{"compound": "ordered Ge0.25Si0.75", "space_group": "Imm2", "system": "+1.5% biaxial strain in the (010) plane", "method": "DFT (PBEsol)", "largest Ge–ligand distance in the first coordination shell [Å]": 2.455, "lattice strain perpendicular to the (010) planes [%]": -0.493}
{"compound": "Ge2InSbTe5", "space_group": "Cm", "system": "+1.5% biaxial strain in the (100) plane", "method": "DFT (PBE)", "largest Ge–ligand distance in the first coordination shell [Å]": 3.456, "lattice strain perpendicular to the (100) planes [%]": -0.440}
{"compound": "Mg3GeO4", "space_group": "Cm", "system": "+1.5% biaxial strain in the (010) plane", "method": "rev-vdW-DF2", "largest Ge–ligand distance in the first coordination shell [Å]": 1.901, "lattice strain perpendicular to the (010) planes [%]": -0.658}
{"compound": "ordered Ge0.25Si0.75O2", "space_group": "Cmmm", "system": "+1.5% biaxial strain in the (010) plane", "method": "DFT (PBE)", "largest Ge–ligand distance in the first coordination shell [Å]": 1.919, "lattice strain perpendicular to the (010) planes [%]": -0.410}
{"compound": "GeSi2", "space_group": "Cm", "system": "+0.8% uniaxial strain along [010]", "method": "DFT (PBE)", "largest Ge–ligand distance in the first coordination shell [Å]": 2.485, "mean transverse strain ε_trans [%]": -0.136}
{"compound": "ordered Si0.5Ge0.5", "space_group": "Pmma", "system": "-0.8% uniaxial strain along [001]", "method": "DFT (PBEsol)", "largest Ge–ligand distance in the first coordination shell [Å]": 2.439, "mean transverse strain ε_trans [%]": 0.228}
{"compound": "Ge2Si", "space_group": "Imm2", "system": "at 8 GPa", "method": "DFT (PBEsol)", "largest Ge–ligand distance in the first coordination shell [Å]": 2.384, "volume change [%]": -8.190}
{"compound": "GeMoO5", "space_group": "Pmn21", "method": "DFT (PBEsol)", "largest Ge–ligand distance in the first coordination shell [Å]": 2.167}
{"compound": "HfSnGe4Si2O16", "space_group": "Cm", "system": "-1% biaxial strain in the (100) plane", "method": "r2SCAN meta-GGA", "largest Ge–ligand distance in the first coordination shell [Å]": 1.921, "lattice strain perpendicular to the (100) planes [%]": 0.763}
{"compound": "Si7C4Ge3", "space_group": "Imm2", "method": "DFT (PBEsol)", "largest Ge–ligand distance in the first coordination shell [Å]": 2.343}
{"compound": "ordered Ge1.5Si1.5N4", "space_group": "Pm", "system": "-0.75% biaxial strain in the (100) plane", "method": "DFT (PBEsol)", "largest Ge–ligand distance in the first coordination shell [Å]": 1.864, "lattice strain perpendicular to the (100) planes [%]": 0.595}
{"compound": "ordered Sn0.125Si0.375Ge0.5", "space_group": "Amm2", "system": "+1.2% biaxial strain in the (001) plane", "method": "r2SCAN meta-GGA", "largest Ge–ligand distance in the first coordination shell [Å]": 2.593, "lattice strain perpendicular to the (001) planes [%]": -0.886}
{"compound": "TaWMo2Ge4Si4", "space_group": "Imm2", "system": "at 20 GPa", "method": "DFT (PBE)", "largest Ge–ligand distance in the first coordination shell [Å]": 2.680, "volume change [%]": -8.702}
{"compound": "ordered Si0.5Ge0.25Sn0.25", "space_group": "Pmm2", "method": "DFT (PBEsol)", "largest Ge–ligand distance in the first coordination shell [Å]": 2.595}
{"compound": "GeSiO4", "space_group": "Imm2", "system": "at 7.5 GPa", "method": "r2SCAN meta-GGA", "largest Ge–ligand distance in the first coordination shell [Å]": 1.741, "volume change [%]": -17.07}
{"compound": "ordered Sn0.1Si0.4Ge0.5", "space_group": "Cm", "system": "+2.4% biaxial strain in the (010) plane", "method": "DFT (PBE)", "largest Ge–ligand distance in the first coordination shell [Å]": 2.703, "lattice strain perpendicular to the (010) planes [%]": -1.004}